LDA predicts that Sn3PtS4Se2Te2 [Cm, No. 8] has a hole eff. mass (directional harmonic avg.) of 0.504 m_0.